DFT results

Ba2SiSe4 (No. 11)
functional: r²SCAN+rVV10
elastic modulus c44: 20.0 GPa
elastic modulus c55: 22.1 GPa
elastic modulus c66: 11.6 GPa
elastic modulus c15: -15.5 GPa
elastic modulus c25: 0.7 GPa
elastic modulus c35: 2.0 GPa

SnCa4S5 (No. 79)
functional: r²SCAN
mean atomic volume: 23.6 Å³/atom

PtPdLaCa (No. 38)
functional: r²SCAN
density of states at the Fermi level: 0.54 per eV per atom

ZrCo3B2 (P6/mmm)
functional: r²SCAN
interband contribution to ε2 at 3 eV: 15
interband contribution to ε2 at 5 eV: 8.1

C16H13CuIN2P (No. 2)
functional: r²SCAN+rVV10
mean Bader charge on nitrogen atoms: -1.31 e
mean Bader charge on hydrogen atoms: 0.08 e
mean Bader charge on copper atoms: 0.53 e
mean Bader charge on carbon atoms: 0.00 e
mean Bader charge on phosphorus atoms: 1.77 e
mean Bader charge on iodine atoms: -0.60 e

W3V4Ta (No. 47)
functional: r²SCAN
mean Bader charge on tantalum atoms: 0.02 e
mean Bader charge on vanadium atoms: 0.63 e
mean Bader charge on tungsten atoms: -0.85 e

YAgGa6 (P4/mmm)
functional: r²SCAN
Y 4d orbital occupancy per atom: 2.0
yttrium 4d band centre (filled states only, Fermi level at zero): -2.71 eV
Ag 4d orbital occupancy per atom: 9.6
silver 4d band centre (filled states only, Fermi level at zero): -6.25 eV
Ga 4s orbital occupancy per atom: 1.1
gallium 4s band centre (filled states only, Fermi level at zero): -6.96 eV

Sr2MnN3 (P-1)
functional: r²SCAN
bulk modulus K: 94 GPa

AlLiRb2Cl6 (No. 225)
functional: r²SCAN+rVV10
mean Bader charge on rubidium atoms: 0.87 e
mean Bader charge on lithium atoms: 0.92 e
mean Bader charge on aluminum atoms: 2.48 e
mean Bader charge on chlorine atoms: -0.86 e

Zn7Cu2Pt2 (No. 44)
functional: r²SCAN
colour parameter L*: 81
a* value: 4
b*: 5
CIELAB chroma C*: 7

Ga2MgBaSi (No. 44)
functional: r²SCAN
mean atomic volume: 23.0 Å³/atom

Ga2PtSc3 (No. 123)
functional: r²SCAN
Sc 3d orbital occupancy per atom: 1.9
scandium 3d band centre (filled states only, Fermi level at zero): -2.40 eV
Pt 5d orbital occupancy per atom: 9.0
platinum 5d band centre (filled states only, Fermi level at zero): -3.90 eV
Ga 4s orbital occupancy per atom: 1.2
gallium 4s band centre (filled states only, Fermi level at zero): -6.78 eV

TaTi2Sc3N6 (No. 12)
functional: r²SCAN
bulk modulus K: 262 GPa

CuIr5Zr6 (No. 71)
functional: r²SCAN
interband contribution to ε2 at 3 eV: 12
interband contribution to ε2 at 5 eV: 14

C14H30N4O10 (P-1)
functional: HSE
theoretical minimum direct band gap: 4.49 eV
theoretical energy gap including spin-orbit interaction: 4.49 eV

Zn2Au2MgSc (No. 164)
functional: r²SCAN
ΔEf: -0.55 eV per atom